DFT results

compound; space group; method; Ti 3d orbital occupancy per atom; EF-referenced center of mass of the occupied Ti 3d partial DOS [eV]; Bi 6s orbital occupancy per atom; EF-referenced center of mass of the occupied Bi 6s partial DOS [eV]; Bi 6p orbital occupancy per atom; EF-referenced center of mass of the occupied Bi 6p partial DOS [eV]
Bi2Ti6N; #164; DFT (r2SCAN); 2.9; -1.46; 1.6; -12.20; 3.8; -3.98